Computed values

Compound & Space group & System & Functional & Remark & Result \\
\hline
C & Fd-3m & extrinsic stacking fault on (111) & PBEsol on r2SCAN geometries & not checked against measurements & fault energy per unit area 203 mJ/m² \\
rhenium & P6$_{3}$/mmc & coherent twin interface on the (10$\bar{1}$2) plane & LDA on r2SCAN geometries & not checked against measurements & fault energy per unit area 726 mJ/m² \\
indium arsenide & F$\bar{4}$3m & extrinsic SF on (111) & LDA on r2SCAN geometries & not checked against measurements & fault energy per unit area 34.3 mJ/m² \\
indium nitride & P6$_{3}$mc & I$_{1}$ stacking fault on (0001), ε$_{⊥}$ = +3% (tension positive), energies as enthalpies at the resulting constant normal stress & PBEsol on r2SCAN geometries & not checked against measurements & fault energy per unit area 24.1 mJ/m² \\
boron nitride & F$\bar{4}$3m & intrinsic-type stacking fault on the (111) plane, ε$_{zz}$ = −3% (z ∥ plane normal), enthalpy at the corresponding fixed σ$_{zz}$ & HSE06 on r2SCAN geometries & not checked against measurements & fault energy per unit area 340 mJ/m² \\
cadmium sulfide & P6$_{3}$mc & I2-type BSF on (0001), 2% in-plane biaxial compression & r²SCAN & not checked against measurements & fault energy per unit area 8.6 mJ/m² \\
yttrium & P6$_{3}$/mmc & I2-type BSF on (0001) & PBEsol on r2SCAN geometries & not checked against measurements & fault energy per unit area 61.5 mJ/m² \\
V & Im-3m & coherent twin boundary on (112), after sliding sideways from the ideal structure, under 2% tensile biaxial strain in the plane & r²SCAN & not checked against measurements; a lower, probably false magnetic state was set aside & fault energy per unit area 205 mJ/m² \\
silver & Fm$\bar{3}$m & intrinsic-type stacking fault on the (111) plane & PBEsol on r2SCAN geometries & - & fault energy per unit area 25.1 mJ/m² \\
titanium & P6$_{3}$/mmc & I$_{1}$ stacking fault on (0001) & r²SCAN & not checked against measurements & fault energy per unit area 186 mJ/m²; unrelaxed fault energy 190 mJ/m² \\
(111) intrinsic stacking fault in a zinc-blende Cd$_{0.5}$Zn$_{0.5}$Te random alloy & - & before any segregation & HSE06 on r2SCAN geometries & the same calculation in r2SCAN missed its lab check & stacking fault energy 12.0 mJ/m² \\
silicon carbide & P6$_{3}$mc & (2,3) stacking fault on (0001), 6H polytype, stacking in Zhdanov notation, counted towards the silicon face & LDA on r2SCAN geometries & not checked against measurements & fault energy per unit area -1.0 mJ/m² \\
ruthenium & P6$_{3}$/mmc & I$_{1}$ stacking fault on (0001), ε$_{∥}$ = +2% (biaxial, in-plane, tension positive) & LDA on r2SCAN geometries & not checked against measurements & fault energy per unit area 391 mJ/m² \\
beryllium telluride & F$\bar{4}$3m & extrinsic SF on (111) & HSE06 on r2SCAN geometries & not checked against measurements & fault energy per unit area 23.6 mJ/m² \\
CdTe & F-43m & antiphase boundary on (110), after sliding sideways from the ideal structure, with 10×10²⁰ free electrons per cm³ & LDA on r2SCAN geometries & not checked against measurements & fault energy per unit area 663 mJ/m² \\
indium phosphide & F$\bar{4}$3m & (110) APB, offset in-plane from the ideal structure, free-electron density n$_{e}$ = 2×10²⁰/cm³ & r²SCAN & not checked against measurements & fault energy per unit area 466 mJ/m² \\